Simulation summary

Formula & Space group & System & Method & Remark & Result & experiment \\
\hline
Li₂TaNbO₆ & Fm-3m, No. 225 & at 5 GPa & HSE06@PBE & - & theoretical smallest valence-to-conduction band gap at the same k-point 3.887 eV & - \\
ordered In₀.₅Ga₀.₅As & Cm, No. 8 & - & MACE-MPA-0 (machine-learned potential) & - & E_f -0.3 eV atom⁻¹ & - \\
trigonal Te & P3221 & - & DFT-LDA & - & bulk elastic modulus 41 GPa & bulk modulus 23 GPa (298 K, isothermal) \\
Fe & I4/mmm & - & r2SCAN meta-GGA & - & electronic density of states near the Fermi level (within about 0.4 eV) 1.108 states/eV per atom; highest spin magnetic moment among all atomic sites 2.509 Bohr magnetons & Fe (fcc, Fm-3m): ordered moment 0.7 μB (for Fe, metastable fcc phase) \\
Cr3Se4 & - & sheet, +2% uniaxial strain along a shortest lattice vector & HSE06 hybrid DFT & doubtful: this k-mesh is coarse for a metal & vacuum work function 5.1 eV & - \\
Ti2CN & Pmm2 & - & r2SCAN meta-GGA & - & unit cell dimension a 2.681 Å; b lattice parameter 2.974 Å; c-axis lattice parameter 5.146 Å; ρ 4.928 g/cm3; mean nearest-neighbour (NN) spacing 2.174 Å; smallest first-neighbour distance of carbon 2.169 Å & - \\
SrCaZr₂O₆ & Fm-3m, No. 225 & - & AM05 & - & electron effective mass m* 0.48 mₑ & - \\
LiZr2NiIn & Cmmm & +1% biaxial strain in the (001) plane & LAK & - & electronic density of states near the Fermi level (within about 0.2 eV) 0.752 states/eV per atom; elastic strain energy 0.966 meV/atom; average in-plane stress (tensile positive) 0.972 GPa & - \\
ScCl₃ (scandium trichloride) & R-3, No. 148 & fixed FeCl₃ cell & DFT-LDA & - & theoretical band gap 3.1 eV & - \\
Co₃PdSi₄ & R3, No. 146 & at 12 GPa & GFN1-xTB (tight binding) & - & cell volume per atom 12 Å³ per atom & - \\
W₃TaS₄Se₄ & P3m1, No. 156 & - & PET-OMAD-S (machine-learned potential) & doubtful: it includes the strain energy of another functional's geometry & E_f -0.8 eV atom⁻¹ & - \\
Ge₃Hf₃N₈ & P-6, No. 174 & - & HSE06@PBE & - & theoretical band gap 2.9 eV & - \\